Within r2SCANh, GaBrI2 (P-1, triclinic) is found to have a calculated band-gap energy of 3.25 eV.

Within r2SCAN+D3(BJ), Au2Bi2O2SSe (P4mm) is found to have a ΔEf of -0.60 eV atom⁻¹.

Within PET-OMAD-S (machine-learned potential), Cu4Ag2Ca (I4/mmm, tetragonal) is found to have an atomic volume of 15.6 Å3/atom.

TlK2AsBr6 (R3, rhombohedral) (in the unit cell of K2TlAsCl6) was studied in r²SCAN, where its mean nearest-neighbor separation equals 2.747 Å and its average distance from the Br site to the atoms in its nearest-neighbour shell equals 2.611 Å.

BiErBa2O6 (Fm-3m, cubic) was studied in LDA+U, where its atomic volume equals 15.2 Å3/atom.

TaHfC2 (Pmmn, orthorhombic) was studied in PET-OMAD-S (machine-learned potential), where its lowest zone-centre optic mode frequency (negative when imaginary) equals 116.3 cm-1.

TlMoOCl4 (C2, monoclinic) was studied in r²SCAN (remark: doubtful), where its average electron effective mass equals 4.15 m_0.

Al5C3N (P63mc) (+1% uniaxial strain along [11-20], other dimensions held) was studied in LDA, where its elastic strain energy equals 1.135 meV/atom and its uniaxial tensile stress (negative in compression) equals 3.378 GPa.

Within GGA-PBEsol, α-TeO2 (P41212) (-3% biaxial strain in the (110) plane, other dimensions held) is found to have a static relative permittivity of 30.6. In the lab, unstrained TeO2 (P41212) shows a static permittivity of 23.4 (single crystal, 298 K).

AlBAs2 (P-4m2, tetragonal) was studied in PET-MAD-S 1.6 (machine-learned potential), where its atomic volume equals 18.2 Å3/atom.

Within r²SCAN, ordered Ge0.125Si0.875 (P-4m2, tetragonal) is found to have an a-axis lattice constant of 3.867 Å, a length of lattice vector c of 10.91 Å, a D_calc of 2.739 g/cm^3, a mean nearest-neighbor separation of 2.362 Å, a shortest Si–neighbor distance in the first coordination shell of 2.356 Å and a first-shell Si bond distance (max.) of 2.389 Å.

Al3BN2As2 (P3m1) was studied in GGA-PBEsol, where its lowest zone-centre optic mode frequency (negative when imaginary) equals 56.60 cm-1.

Within LDA, Ga5InPSb5 (Pmm2, orthorhombic) (remark: doubtful: it includes the strain energy of another functional's geometry) is found to have a ΔEf of -0.11 eV atom⁻¹.

Within GGA-PBEsol, Zn2AgAu2Ba (C2/m, monoclinic) is found to have an electronic density of states near the Fermi level (within about 0.4 eV) of 0.362 states/eV per atom and a max. Γ phonon freq. (computed cell) of 178.8 cm-1.

Within SevenNet-l3i5 (machine-learned potential), PdRu2Hf3 (P4/mmm, tetragonal) is found to have a B0 of 172 GPa.

Within vdW-DF, Rh4TiAg3 (P4/mmm, tetragonal) (remark: doubtful: it includes the strain energy of another functional's geometry) is found to have a ΔEf of 0.02 eV atom⁻¹.